Formula	Case	Theory	Remark	Computed mean energy of the second-lowest I p level in the gap (above the valence band edge) [eV]	Computed bottom of the second-lowest I p level in the gap (above the valence band edge) [eV]	Computed top of the second-lowest I p level in the gap (above the valence band edge) [eV]	Filling of the second-lowest I p level in the gap [%]	Share on I of the second-lowest I p level in the gap [%]
In2O3 (Ia-3) with I on 4.17% of the O sites (1.9×10²¹ cm⁻³)	periodic array of neutral dopants, at the undoped r2SCAN lattice, no spin-orbit coupling	HSE06 on r²SCAN geometries	not checked against measurements	0.74	0.73	0.76	100	29